When B2 iron monosilicide is calculated with HSE06 hybrid DFT (remark: doubtful: the average over energy may be far from the value at the Fermi level itself, and can even change the other way), the density of states within about 0.2 eV of the Fermi energy is 0.039 states/eV per atom.
We ran WC on CdHg2S2Se (R3m) and found that its calculated energy band gap is 0.00 eV.
We ran r2SCAN meta-GGA on Zn<sub>3</sub>Se<sub>2</sub>Te (No. 44) ((001)-plane biaxial strain: +3%) and found that its calculated minimum vertical band gap is 1.529 eV.
We ran PET-OMAD-S (machine-learned potential) on Ga7P3Bi2Sb2 (R3m) and found that its arithmetic mean of the Voigt and Reuss shear moduli is 25.66 GPa, its E<sub>VRH</sub> is 66.53 GPa, its elastic stiffness c11 is 90.42 GPa, its elastic stiffness c12 is 36.19 GPa, its elastic stiffness c13 is 32.76 GPa and its elastic stiffness c33 is 106.9 GPa.
When Zr<sub>2</sub>AgAuZn<sub>2</sub> (No. 38) is calculated with optB88-vdW, the density of states within about 0.4 eV of the Fermi energy is 0.602 states/eV per atom.
We ran DFT (PBEsol) on rocksalt zirconium nitride and found that its density of states within about 0.2 eV of the Fermi energy is 0.325 states/eV per atom and its avg. Fermi velocity v<sub>F</sub> is 10.39 10⁵ m/s.
We ran DFT (PBEsol) on TaWAs<sub>2</sub> (No. 44) (lattice parameters set to TaNbAs<sub>2</sub> values) and found that its density of states within about 0.2 eV of the Fermi energy is 0.389 states/eV per atom and its avg. Fermi velocity v<sub>F</sub> is 4.663 10⁵ m/s.
When lithium zinc phosphide (LiZnP) (No. 129) is calculated with DFT-LDA (remark: doubtful: it includes the strain energy of another functional's geometry), the formation energy per atom is -0.48 eV per atom.